DFT results

formula & symmetry & case & method & remark & result \\
\hline
In₂Ga₃P₃Te₃ & No. 25 & - & DFT-LDA & - & DOS within ~0.4 eV of E_F 0.120 states/eV per atom \\
YCoAl2 & Cmcm & - & LDA (VWN) & - & DOS within ~0.2 eV of E_F 0.777 states/eV per atom \\
ScGaO3 & Pcca & - & MACE-MPA-0+D3(BJ) (machine-learned potential) & - & formation energy from the elements -2.85 eV per atom \\
Hf₃Pb & No. 221 & - & RPA@r2SCAN & - & formation energy from the elements -0.04 eV per atom \\
Na₂CdSiSe₄ & No. 121 & - & PBEsol+D4 & - & elastic Debye temperature θ_D 208.1 K \\
CuSi & Immm & at 5 GPa & HSE06 hybrid DFT & - & wavenumber of the lowest-lying optical phonon at the Brillouin zone centre (negative if imaginary) 80.17 cm^-1 \\
ordered SrTe₀.₄S₀.₄Se₀.₂ & No. 12 & - & SevenNet-0 (machine-learned potential) & - & volume 32.6 A^3/atom \\
Al2STe2 & Imm2 & - & DFT (PBEsol) & - & wavenumber of the lowest-lying optical phonon at the Brillouin zone centre (negative if imaginary) 71.12 cm^-1; orientationally averaged electronic relative permittivity ε_r,∞ 7.194; directionally averaged long-wavelength refractive index 2.682 \\
NiCuTe & No. 129 & - & r2SCAN meta-GGA & - & ρ(300 K) 30.8 uOhm cm \\
α-cadmium diphosphide & - & -0.5% uniaxial strain parallel to [010] & r2SCAN meta-GGA & - & distance from cadmium to the furthest atom in its first coordination sphere 2.612 Å; ⟨ε_⊥⟩ 0.163 % \\
CaIrPtO₆ & No. 149 & - & SCAN+rVV10 & - & largest on-site spin moment 1.297 μB \\
NbVMo2 & Imm2 & - & BEEF-vdW & - & DOS within ~0.2 eV of E_F 0.702 states/eV per atom; mean Fermi speed 5.279 10⁵ m/s \\
VTa₃ & No. 123 & - & r2SCAN meta-GGA & - & DOS within ~0.2 eV of E_F 1.498 states/eV per atom; mean Fermi speed 4.460 10⁵ m/s; Drude plasma energy ħω_p averaged over directions 8.167 eV; basal-plane Drude plasma energy ħω_p 8.135 eV; Drude ħω_p (c-axis component) 8.230 eV; orientationally averaged ρλ figure of merit 4.265 10⁻¹⁶ Ω m² \\
Ti₆Si₂C & No. 123 & - & DFT (PBEsol) & without LO-TO splitting & maximum zone-center phonon frequency (no LO-TO splitting) 721 cm^-1 \\
TaRh2Al & Fm-3m & - & BEEF-vdW & - & formation energy from the elements -0.68 eV per atom \\
Hf₄ZnGaC₂ & No. 187 & - & LDA (VWN) & - & DOS within ~0.2 eV of E_F 0.528 states/eV per atom \\